Computed values

With HSE06 on r2SCAN+rVV10 geometries, we obtain for perovskite BaTiO3 with 1 Ba replaced by Y and 1 Ti by Al in a supercell of 8 formula units (one quasi-random cell, stress-free) (remark: not checked against measurements) an excess energy over a mechanical mixture of 0.875 perovskite BaTiO3 and 0.125 perovskite YAlO3 of 197.0 meV per formula unit.